Calculated properties

The etch step (*N)2SiF2 + CH3F(g) → (*N)SiF3 + *N(CH3) (CH3F breaking the Si-N back bond; once the site has reacted with 1 HF) on a-Si3N4 (4.3 F nm⁻², 4.3 NH nm⁻²) (attack on the 1.72 Å bond of the Si with pre-reaction bonds to F (1.58, 1.58 Å) and N (1.72, 1.74 Å), in a cell of 1.16 nm²) was studied in r²SCAN+rVV10 (remark: one patch of a glass that a learned potential made; one site of one small amorphous model; the surface is metastable, as it has a lower form), where its transition-state Hirshfeld charge of the reacting silicon atom equals 0.52 e, its transition-state Hirshfeld charge of the reacting carbon atom equals 0.08 e and its transition-state Hirshfeld charge of the reacting fluorine atom equals -0.17 e.